amorphous InGaZnO4 (cooled at 270 K/ps), Ga atom (bonded to 4 O; 3.24 Å from the defect) at interstitial H (charge -1; as H on metal; nearest metals In at 1.7 Å, Zn at 3.0 Å, Ga at 3.2 Å, Zn at 3.4 Å and Zn at 3.5 Å)
functional: DFT (r2SCAN)
remark: such values missed their lab check; a learned potential made the glass; usually not the lowest form at this charge
quadrupole coupling C_Q of ⁷¹Ga: 14.7 MHz
field-gradient asymmetry η: 0.48

Ga<sub>2</sub>O<sub>3</sub> in the amorphous state, Ga atom (bonded to 4 O at 1.82 to 1.85 Å), melt-quench model no. 3, without defects
functional: DFT (r2SCAN)
remark: such values missed their lab check; a learned potential made the glass; the sign means little, as η is near 1
quadrupole coupling C_Q of ⁷¹Ga: 2.8 MHz
field-gradient asymmetry η: 0.98

a-In–Ga–Zn–O with cation ratio In:Ga:Zn = 1:3:2, Ga atom (bonded to 5 O; to 4 O without the defect; 2.48 Å from the defect) at interstitial H (charge -1; as a hydroxyl; nearest metals Ga at 2.4 Å, Ga at 2.5 Å, Zn at 2.6 Å, Zn at 2.7 Å and In at 2.8 Å)
functional: LAK on r2SCAN geometries
remark: such values missed their lab check; a learned potential made the glass; metals trap two of the electrons, and in HSE06 such forms are almost never as stable as charge +1
quadrupole coupling C_Q of ⁷¹Ga: 20.4 MHz

a-In–Ga–Zn–O with cation ratio In:Ga:Zn = 1:3:6, Ga atom (bonded to 4 O at 1.84 to 1.90 Å), melt-quench model no. 3, without defects
functional: HSE06 on r2SCAN geometries
remark: such values missed their lab check; a learned potential made the glass
quadrupole coupling C_Q of ⁷¹Ga: 7.8 MHz

a-In–Ga–Zn–O with cation ratio In:Ga:Zn = 1:2:1, Ga atom (bonded to 5 O; to 4 O without the defect; 3.95 Å from the defect) at interstitial H (charge -1; as a hydroxyl; nearest metals Ga at 2.3 Å, In at 2.4 Å, Ga at 2.6 Å, Zn at 2.6 Å and In at 2.6 Å)
functional: HSE06 on r2SCAN geometries
remark: such values missed their lab check; a learned potential made the glass; metals trap two of the electrons, and in HSE06 such forms are almost never as stable as charge +1; includes a lasting rearrangement of the glass
quadrupole coupling C_Q of ⁷¹Ga: -21.0 MHz

a-In–Ga–Zn–O with cation ratio In:Ga:Zn = 3:1:2, Ga atom (bonded to 4 O; 3.30 Å from the defect) at an O vacancy (charge +2; the missing O was bonded to 2 In and 2 Zn; nearest metals Zn at 2.1 Å, In at 2.4 Å, In at 2.5 Å, Zn at 2.5 Å and In at 3.2 Å)
functional: LAK on r2SCAN geometries
remark: such values missed their lab check; a learned potential made the glass; the sign means little, as η is near 1
quadrupole coupling C_Q of ⁷¹Ga: -13.5 MHz

a-In–Ga–Zn–O with cation ratio In:Ga:Zn = 1:4:1, Ga atom (bonded to 4 O; 3.38 Å from the defect) at an O vacancy (charge 0; the missing O was bonded to 1 In and 2 Ga; nearest metals Ga at 1.3 Å, Ga at 1.7 Å, In at 2.5 Å, Ga at 3.1 Å and Ga at 3.4 Å)
functional: HSE06 on r2SCAN geometries
remark: such values missed their lab check; a learned potential made the glass
quadrupole coupling C_Q of ⁷¹Ga: 18.1 MHz